Simulation summary

low-density a-InGaZnO4 (ρ = 4.75 g/cm³), Ga atom (bonded to 4 O at 1.80 to 1.87 Å), quenched sample no. 1, free of defects; HSE06 on r2SCAN geometries (remark: such values missed their lab check; a learned potential made the glass; the sign means little, as η is near 1); quadrupole interaction constant C_Q of the ⁷¹Ga nucleus -12.4 MHz
amorphous gallium zinc oxide with an atomic Ga:Zn ratio of 2:1, Ga atom (bonded to 5 O; 3.55 Å from the defect) at interstitial H (charge -1; as a hydroxyl; nearest metals Zn at 2.4 Å, Zn at 2.5 Å, Zn at 2.6 Å, Zn at 2.8 Å and Ga at 2.8 Å); LAK on r2SCAN geometries (remark: such values missed their lab check; a learned potential made the glass; metals trap two of the electrons, and in HSE06 such forms are almost never as stable as charge +1; includes a lasting rearrangement of the glass); quadrupole interaction constant C_Q of the ⁷¹Ga nucleus -16.8 MHz
amorphous form of Ga2O3, Ga atom (bonded to 5 O; 3.55 Å from the defect) at interstitial H (charge -1; as H on metal; nearest metals Ga at 1.5 Å, Ga at 2.3 Å, Ga at 3.0 Å, Ga at 3.4 Å and Ga at 3.5 Å); DFT (r2SCAN) (remark: such values missed their lab check; a learned potential made the glass; usually not the lowest form at this charge; includes a lasting rearrangement of the glass); quadrupole interaction constant C_Q of the ⁷¹Ga nucleus 20.2 MHz; η_Q 0.10
amorphous In-Ga-Zn-O (In:Ga:Zn = 1:3:2), Ga atom (bonded to 4 O; 3.69 Å from the defect) at an O vacancy holding one H (charge -1; as H on metal; the missing O was bonded to 3 Ga; nearest metals Ga at 1.4 Å, In at 2.1 Å, Zn at 2.4 Å, Ga at 3.3 Å and Ga at 3.4 Å); DFT (r2SCAN) (remark: such values missed their lab check; a learned potential made the glass; metals trap two of the electrons, and in HSE06 such forms are almost never as stable as charge +1; the sign means little, as η is near 1); quadrupole interaction constant C_Q of the ⁷¹Ga nucleus -9.8 MHz; η_Q 0.92
amorphous In-Ga-Zn-O (In:Ga:Zn = 3:1:2), Ga atom (bonded to 4 O at 1.80 to 1.90 Å), quenched sample no. 3, free of defects; r2SCAN with semicore states (remark: such values missed their lab check; a learned potential made the glass); quadrupole interaction constant C_Q of the ⁷¹Ga nucleus -17.8 MHz
amorphous indium gallium oxide with an atomic In:Ga ratio of 1:2, Ga atom (bonded to 4 O; 2.63 Å from the defect) at an O vacancy holding two H (charge 0; as two H on metals; the missing O was bonded to 1 In and 2 Ga; nearest metals Ga at 1.9 Å, In at 2.4 Å, In at 3.1 Å, Ga at 3.3 Å and Ga at 3.4 Å); HSE06 on r2SCAN geometries (remark: such values missed their lab check; a learned potential made the glass; includes a lasting rearrangement of the glass); quadrupole interaction constant C_Q of the ⁷¹Ga nucleus -11.1 MHz
amorphous gallium zinc oxide with an atomic Ga:Zn ratio of 5:1, Ga atom (bonded to 5 O; 3.11 Å from the defect) at an O vacancy holding one H (charge +1; as H on metal; the missing O was bonded to 3 Ga; nearest metals Ga at 2.0 Å, Ga at 2.4 Å, Ga at 2.5 Å, Ga at 3.1 Å and Zn at 3.5 Å); HSE06 on r2SCAN geometries (remark: such values missed their lab check; a learned potential made the glass); quadrupole interaction constant C_Q of the ⁷¹Ga nucleus -21.1 MHz
amorphous In-Ga-Zn-O (In:Ga:Zn = 2:1:1), Ga atom (bonded to 5 O at 1.85 to 1.97 Å), quenched sample no. 1, free of defects; r2SCAN with semicore states (remark: such values missed their lab check; a learned potential made the glass); quadrupole interaction constant C_Q of the ⁷¹Ga nucleus 8.0 MHz
amorphous In-Ga-Zn oxide (In:Ga:Zn = 1:4:1), Ga atom (bonded to 5 O at 1.86 to 2.28 Å), defect-free, quenched sample 1; HSE06 on r2SCAN geometries (remark: such values missed their lab check; a learned potential made the glass); quadrupole interaction constant C_Q of the ⁷¹Ga nucleus -10.0 MHz
amorphous In-Ga-Zn-O (In:Ga:Zn = 2:1:3), Ga atom (bonded to 5 O; to 4 O without the defect; 3.12 Å from the defect) at an O vacancy holding one H (charge +1; as H on metal; the missing O was bonded to 1 In and 2 Zn; nearest metals Zn at 2.0 Å, Zn at 2.2 Å, In at 2.5 Å, Zn at 3.0 Å and In at 3.1 Å); HSE06 on r2SCAN geometries (remark: such values missed their lab check; a learned potential made the glass); quadrupole interaction constant C_Q of the ⁷¹Ga nucleus 14.3 MHz
amorphous indium gallium oxide with an atomic In:Ga ratio of 1:1, Ga atom (bonded to 4 O; 3.56 Å from the defect) at interstitial H (charge -1; as a hydroxyl; nearest metals Ga at 2.4 Å, In at 2.6 Å, Ga at 2.9 Å, Ga at 3.0 Å and Ga at 3.1 Å); LAK on r2SCAN geometries (remark: such values missed their lab check; a learned potential made the glass; metals trap two of the electrons, and in HSE06 such forms are almost never as stable as charge +1; includes a lasting rearrangement of the glass); quadrupole interaction constant C_Q of the ⁷¹Ga nucleus 16.1 MHz